* Zr5Sn3S [P6_3/mcm], r2SCAN-relaxed structure: r2SCAN + Boltzmann transport with a constant mean free path (remark: not checked against measurements) orbital MR (B ⊥ I, Bλ = 100 T nm, three-axis average) 2.8 %, orbital MR (B ⊥ I, Bλ = 1000 T nm, three-axis average) 58 %, longitudinal orbital MR ratio [ρ(B) − ρ(0)]/ρ(0) at Bℓ = 100 T nm, three-axis mean 1.6 %, longitudinal orbital MR ratio [ρ(B) − ρ(0)]/ρ(0) at Bℓ = 1000 T nm, three-axis mean 27 %
* gas-phase reaction SiHMe(OEt)2 + NH3 → SiHMe(NH2)(OEt) + EtOH: r2SCAN-D4//PBE0-D3(BJ) (remark: not checked against measurements; the barrier from the reactants' complex may be much higher) ΔH^‡ at 298 K for one step, referenced to isolated reactants 102.6 kJ/mol
* gas-phase dissociative electron attachment e⁻ + Hdmap → CH2NMe2 + CH3CHOH⁻, parent molecule: 1-dimethylamino-2-propanol: B2GP-PLYP-D3(BJ)//ωB97X-D3(BJ) (remark: not checked against measurements) 0 K thermochemical limit for the reaction 3.64 eV
* an isolated pair of neutral S and Cl atoms, lowest electronic state found, relative to the separate atoms: scalar-relativistic MP2 (remark: not checked against measurements) interatomic potential at 0.45 Å 904.8 eV, interatomic potential at 0.5 Å 674.0 eV, interatomic potential at 0.6 Å 403.0 eV, interatomic potential at 0.7 Å 260.8 eV, interatomic potential at 0.8 Å 175.6 eV, interatomic potential at 0.9 Å 117.1 eV
* the aqueous cleavage of the Si-N bond of Si(NH2)3-NHSi(OH)3 (a cluster model of silicon nitride) by H3PO4, 3 further explicit waters, etchant at 1 mol/L, associative path: B3LYP-D4/C-PCM (remark: this method missed its lab check; probably overstates the barrier, as another protonated group would leave first; ωB97M-V's Si-N barriers are far below those from measured etch rates) rise in G at 25 °C evaluated between the same two points as the ωB97M-V barrier 48.4 kJ/mol
* NH2 adsorbed on Ir(111), with a quarter layer of O in fcc hollows (2×2), coverage 0.98 per nm², intact: r2SCAN+rVV10 closest bonding distance of adsorbate N to surface Ir 2.05 Å, largest change in N-H bond length on adsorption -0.011 Å
* polar orthorhombic (Pca21) ZrO2 with Tm on 18.8% of the cation sites and compensating vacancies on 4.69% of the O sites, stress-free, one quasi-random Zr26Tm6O61 cell, single domain, axis 1 the long one and 3 along the polarization as counted from fluorite: LDA (remark: not checked against measurements; the polar phase is strongly distorted; functionals disagree widely) piezoelectric coefficient e33 -0.26 C m⁻²
* cubic zinc-blende AlN with 16.7% of the cations substituted by In, zero external stress, random alloy modelled by one Al40In8N48 SQS: PBEsol (remark: not checked against measurements) relative energy (wurtzite phase = 0) -12.5 meV per formula unit
* substitutional Cl on Si sites at the CoSi(001)/TiN(111) interface (B20 CoSi, N-terminated TiN), one solute atom per 1.15 nm², with TiN strained 1.5% and -2.4% to fit a 6:15 surface-cell match at 0° rotation: PBEsol (remark: not checked against measurements; an idealized interface, with no sites tried inside the TiN; the interface was relaxed in a higher electronic state) E_seg,min (from a substitutional site in bulk CoSi, negative if bound) -1.35 eV
* Cu_6 on fully CH3-terminated Si(111) (one CH3 on each top Si atom), best structure from the search, no reaction with the substrate: HSE06+D3(BJ)//r2SCAN+rVV10 (remark: the same calculation in r2SCAN+rVV10 missed its lab check) Eb/n relative to isolated gas-phase atoms (positive = bound) 1.82 eV, fragmentation energy, N → 4 + 2 atoms, both fragments adsorbed 2.09 eV
* amorphous SiO2 with 4.1 OH per nm², reaction O-H* + Mo(C6H6)2 → O-Mo(C6H6)(C6H6·H)* at a full inhibitor layer of acetic acid (bound by AcOH + OH* → C2H3O2* + H2O; 3.4 per nm²), less one molecule per cell,, 1.45 nm² cell: rev-vdW-DF2//r2SCAN+rVV10 (remark: not checked against measurements; an unconfirmed saddle; one patch of a glass that a learned potential made; the slab has a lower form) barrier height measured from the adsorbed state 1.70 eV
* product complex for the gas-phase protonolysis reaction Hf(CH3O)4 + HCl → Hf(CH3O)3Cl + CH3OH, S = 0: ωB97X-D3(BJ) Hf-O internuclear distance for the bond broken in going from reactants to products 2.33 Å, Mayer bond index of the Hf-O bond that the reaction cleaves 0.30, H-Cl internuclear distance for the bond broken in going from reactants to products 2.65 Å, Mayer bond index of the H-Cl bond that the reaction cleaves 0.03, Hf–Cl distance (bond formed in the reaction) 2.44 Å, MBO of the Hf–Cl bond that forms in the reaction 0.84